DFT results

We ran DD-r2SCAN on Sn<sub>Ga</sub>-V<sub>O</sub> in IGZO (InGaZnO<sub>4</sub>) in P2/m, no. 10 (ordered-cation cell, O site, neighbours 2 Ga + 2 Zn, d<sub>avg</sub> = 1.99 Å, M = 0 μB (q = +3), M = 1 μB (q = +2), metastable at q = +3) (remark: one charge is never the lowest (negative U); the pair isn't bound at some charges) and found that its trap level E<sub>t</sub> − E<sub>v</sub> (+3/+2) is 1.47 eV and its trap depth E<sub>c</sub> − E<sub>t</sub> (+3/+2) is 2.61 eV.
We ran B3LYP-D4/C-PCM on the intermediate in the aqueous cleavage of the Si-Cl bond of SiCl3-Cl by OH⁻ (3 further explicit waters, etchant at 1 mol/L, associative path; at this point: adduct) and found that its length of the Si–Cl bond to the leaving group is 2.261 Å, its new Si–O bond length is 1.641 Å and its angle between the newly formed bond and the leaving-group bond is 89 degrees.
We ran harmonic transition-state theory on optB88-vdW//rev-vdW-DF2 on the reaction I2* → 2 I* on Ni-terminated δ-Ni2Si(100) (axes b < a < c) (remark: the same calculation in rev-vdW-DF2 missed its lab check on barriers; the saddle is mainly another motion than the bond's breaking; a reactant or product has no intact minimum) and found that its lg(k<sub>rev</sub>/s⁻¹) at 300 °C, site-normalised, unit coverages is -9.6.
We ran PBEsol ΔSCF on r2SCAN+rVV10 geometries on a Mo atom (in Cl4Mo; bonded to 4 Cl, and to Ru of the surface) of the adsorbed product of the step MoCl5 → MoCl4* + Cl* on bare Ru(0001) (coverage 0.99 per nm²) (remark: not checked against measurements; the product may have lower forms; about the mean of a spin-split line; less sure for a transition metal in a compound) and found that its vacuum-referenced Mo 3d5/2 binding-energy shift from Mo bonded to 6 C in gas-phase molybdenum hexacarbonyl (using the adsorbate-free surface's work function) is -1.52 eV.
We ran transition-state theory on r2SCAN+rVV10 on the reaction Hf(OtBu)4 → Hf(OtBu)3* + OtBu* (Hf(OtBu)4 = tetrakis(tert-butoxo)hafnium) at a full inhibitor layer of ethanol (bound by EtOH → C2H5O* + ½ H2; 4.7 per nm²), less one molecule per cell, on clean Cu(111) surface (1.48 nm² periodic slab, gas held at 10 Pa) (remark: not checked against measurements; includes a rearrangement of the surface; the inhibitors move aside, over an unknown barrier; with estimated vibrations) and found that its log10 of the forward prefactor in s⁻¹ at 250 °C, with the adsorbed state as the initial state is 12.7 and its log k (base 10, k in s⁻¹) for the surface reaction from the adsorbed state at 250 °C is -1.4.
We ran DFT (r2SCAN) on mode I cleavage on (110) in titanium nitride (TiN) in Fm-3m, no. 225 (stepped cleavage surface, 4.23 Å × 5.98 Å surface cell) (remark: not checked against measurements; r2SCAN probably overstates the clean faces' magnetism) and found that its relaxed work of separation W<sub>sep</sub> for the lowest-energy structure found with r2SCAN (both surfaces combined) is 4.52 J/m2.
When HfO<sub>2</sub> (polar orthorhombic Pca2₁) doped with Bi on 6.25% of the cation sublattice and charge-balanced by vacancies on 1.56% of O sites (unstressed, a single quasi-random Hf<sub>30</sub>Bi<sub>2</sub>O<sub>63</sub> supercell, uniform P reversal in which polar and spacer layers trade places) is calculated with DFT (LDA) (remark: not checked against measurements), the ΔE between final and initial polarization states, E<sub>final</sub> − E<sub>initial</sub>, with dopants kept on their original sites is 28.1 meV per formula unit and the spontaneous polarisation along c, taken as half the switched charge is 51.6 μC/cm².
When a single Co adatom on Mo(110) with W in a quarter of its top layer is calculated with transition-state theory on PBEsol with r2SCAN+rVV10's prefactor (remark: not checked against measurements; functionals disagree on its spin; the added element's arrangement is assumed), the k<sub>hop</sub> per path along the easiest direction (T = 25 °C) is 35 s⁻¹, the k<sub>hop</sub> per path along the easiest direction (T = 100 °C) is 5400 s⁻¹, the k<sub>hop</sub> per path along the easiest direction (T = 250 °C) is 1.7e+06 s⁻¹ and the k<sub>hop</sub> per path along the easiest direction (T = 400 °C) is 4.1e+07 s⁻¹.
We ran rev-vdW-DF2 on SiF2I adsorbed on Ru/Si-terminated CsCl-type RuSi(110) (remark: this method missed its lab check) and found that its formation energy with HF(g), SiH<sub>4</sub>(g), HI(g) and H<sub>2</sub>(g) as reference species is -4.92 eV.
When Al replacing B at the coherent twin interface with (111) twin plane in boron arsenide (BAs) in F-43m, no. 216 (rotational twin, defect charge q = 0) is calculated with PBEsol on rescaled r2SCAN geometries (VASP) (remark: not checked against measurements), the segregation energy at the site closest to the fault plane (negative = bound) is -0.074 eV.
When the gas-phase dissociative electron attachment e⁻ + FeCp → Fe⁻ + Cp is calculated with B2GP-PLYP-D3(BJ)//ωB97X-D3(BJ) (remark: not checked against measurements; a ground state's spin is unsure), the thermochemical threshold at 0 K is 2.39 eV.
When an In atom inserted into amorphous TiN (geometry-optimized from the largest cavities, site average) is calculated with DFT (r2SCAN) (remark: not checked against measurements; a learned potential made the glass; the glass settled further at some sites), the incorporation energy with respect to bulk In is 1.30 eV.
We ran r2SCAN ΔSCF on r2SCAN+rVV10 geometries on a Cl atom (in ClHSi; bonded to Si) of the adsorbed product of the step N-SiH2Cl* + H → N-SiHCl* + H2 (earlier: SiH2Cl2 binds at N-H and loses Cl as HCl) on (0001) face of beta-Si<sub>3</sub>N<sub>4</sub> bearing 6.0 NH<sub>2</sub> and 6.0 NH species per square nanometre (adsorbate coverage of 0.67 per nm²) (remark: not checked against measurements; the product may have lower forms) and found that its chemical shift ΔE<sub>b</sub> of the chlorine 2p3/2 binding energy relative to chlorine bonded to silicon in SiH<sub>2</sub>Cl<sub>2</sub> vapour is -2.58 eV, its Cl 2p3/2 initial-state shift vs. Si-bound Cl in SiH<sub>2</sub>Cl<sub>2</sub>(g) is -1.24 eV and its final-state relaxation contribution to the Cl 2p3/2 chemical shift from chlorine bonded to silicon in the free SiH<sub>2</sub>Cl<sub>2</sub> molecule is -1.34 eV.
We ran harmonic transition-state theory on rev-vdW-DF2 on decomposition of adsorbed CH<sub>3</sub>N(CH)CH to adsorbed CH<sub>3</sub>NCH and adsorbed CH on Al/Rh-terminated RhAl(110) (remark: this method missed its lab check on barriers) and found that its log10 of the forward rate coefficient in s⁻¹ at 200 °C is 3.6, its log10 of the forward rate coefficient in s⁻¹ at 300 °C is 5.3, its log10 of the forward rate coefficient in s⁻¹ at 400 °C is 6.6 and its lg(k<sub>rev</sub>/s⁻¹) at 300 °C, site-normalised, unit coverages is 2.9.
When a neutral N atom on Si's site in Si(001)-(2×1):H (2.36 nm² supercell) is calculated with rev-vdW-DF2//r2SCAN+rVV10 (remark: r2SCAN+rVV10 missed its lab check), the segregation energy from the ninth atomic layer to the top atomic layer, with that site's H gone to the gas as ½ H2 (negative if favourable) is -1.37 eV.
When crystalline Si<sub>2</sub>Br<sub>6</sub> (molecular crystal, SG C2/m, 1 f.u./primitive cell) is calculated with rev-vdW-DF2 (remark: this method missed its lab check on differences between like compounds), the zero-point energy change on sublimation is -1.2 kJ/mol.